Computed values

## tetragonal FeLa2O6Ti in No. 123
HSE results
remark: doubtful: the run may have ended in a false, metastable or unconverged electronic or spin state
highest spin moment of any atom: 1.562 Bohr magnetons